At the r2SCAN level, Ba$_7$O$_{32}$Sr$_8$Ta (P1) shows a shear modulus of elasticity of 31 GPa and a Young's modulus (Y) of 81 GPa.
At the HSE06 level, MgSO4·H2O (C2/c) shows a theoretical E$_g$ (direct) of 7.77 eV.
According to r²SCAN+rVV10, Cu$_2$ScTe$_3$ (C2/m) has a mean atomic volume of 24.6 Å^3/atom.
At the r2SCAN level, the Ba$_5$O$_{14}$V$_5$ (11$\bar{2}$0) surface (P$\bar{3}$m1) shows a VBM depth below vacuum of 3.13 eV.